Calculated properties

(001)-oriented Ge₂O₆Ti surface (C2), 17.6 Å film
functional: CHGNet 0.3.0 (machine-learned potential)
surface energy σ: 0.26 J m⁻²

(010)-oriented GeScSiV surface (Pmc2₁), 15.2 Å film
functional: DFT (PBEsol)
surface energy σ: 2.09 J m⁻²

CaMg2Bi2 (P-3m1), (11-20) surface, 9.5 Å film
functional: r2SCAN meta-GGA
remark: doubtful: it includes the strain energy of another functional's geometry
surface energy σ: 0.61 J m⁻²

Fe₂CoPt intermetallic (Immm), (010) slab, 8.5 Å film
functional: EAM (force field)
surface energy σ: 2.33 J m⁻²

Th₂Cu intermetallic (I4/mcm), (101) slab, 6.7 Å film
functional: PET-MAD-S 1.6 (machine-learned potential)
surface energy σ: 1.31 J m⁻²

(001)-oriented Al₄GeO₈ surface (C2/m), 22.7 Å film
functional: r2SCAN meta-GGA
surface energy σ: 1.74 J m⁻²

(110)-oriented CsCl-type RuZr surface, 13.7 Å film
functional: r2SCAN meta-GGA
surface energy σ: 2.26 J m⁻²

nickel antimonide NiSb₂ (Pnnm), (010) slab, 12.6 Å film
functional: MACE-MPA-0 (machine-learned potential)
surface energy σ: 0.60 J m⁻²

(112̄0)-oriented Cl₂CsI surface (R3̄m), 12.0 Å film
functional: PBE+D3(BJ)
remark: doubtful: it includes the strain energy of another functional's geometry
surface energy σ: 0.17 J m⁻²

Pb4S2SeTe (R3m), (11-20) surface, 11.0 Å film
functional: r2SCAN meta-GGA
remark: doubtful: it includes the strain energy of another functional's geometry
surface energy σ: 0.38 J m⁻²

(010)-oriented ordered GeS₀.₄Te₀.₆ surface (Cm), 4.0 Å film
functional: PET-MAD-S 1.6 (machine-learned potential)
surface energy σ: 0.13 J m⁻²

CuTaO3 (R-3c), (11-20) surface, 7.8 Å film
functional: PET-OMat-S (machine-learned potential)
surface energy σ: 0.86 J m⁻²

(001)-oriented FeB-type SiTi surface (Pnma), 7.4 Å film
functional: DFT (PBE)
remark: doubtful: it includes the strain energy of another functional's geometry
surface energy σ: 2.39 J m⁻²

titanium nickel silicide TiNiSi₄ (R3̄m), (112̄0) slab, 9.1 Å film
functional: DFT (PBE)
remark: doubtful: it includes the strain energy of another functional's geometry
surface energy σ: 1.40 J m⁻²

scandium niobium oxide ScNbO₄ (I4₁/a), (001) slab, 10.6 Å film
functional: r2SCAN meta-GGA
remark: doubtful: it includes the strain energy of another functional's geometry
surface energy σ: 0.89 J m⁻²

(101̄0)-oriented Mg₂Sr Laves phase surface, 5.6 Å film
functional: PET-MAD-S 1.6 (machine-learned potential)
surface energy σ: 0.57 J m⁻²

NbGe2 (I4/mmm), (001) surface, 4.2 Å film
functional: DFT (PBE)
remark: doubtful: it includes the strain energy of another functional's geometry
surface energy σ: 1.17 J m⁻²

CuRu₃ intermetallic (Pm3̄m), (111) slab, 8.6 Å film
functional: vdW-DF-cx
remark: doubtful: it includes the strain energy of another functional's geometry
surface energy σ: 2.48 J m⁻²

strontium copper antimonide SrCu₂Sb₂ (P4/nmm), (100) slab, 9.0 Å film
functional: DFT (PBEsol)
surface energy σ: 0.71 J m⁻²

palladium phosphide PdP₂ (C2/c), (001) slab, 7.5 Å film
functional: PET-OMat-S (machine-learned potential)
surface energy σ: 1.37 J m⁻²

(110)-oriented CsCl-type LiPb surface, 5.0 Å film
functional: DFT (PBEsol)
surface energy σ: 0.52 J m⁻²

scandium thallium sulfide ScTlS₂ (P6₃/mmc), (112̄0) slab, 7.5 Å film
functional: DFT (PBEsol)
surface energy σ: 0.61 J m⁻²

copper gallium sulfide CuGaS₂ (Pmn2₁), (100) slab, 7.5 Å film
functional: PBE+D3
remark: doubtful: it includes the strain energy of another functional's geometry
surface energy σ: 0.56 J m⁻²

(112̄0)-oriented α-GeTe surface, 6.2 Å film
functional: BLYP
remark: doubtful: it includes the strain energy of another functional's geometry
surface energy σ: 0.12 J m⁻²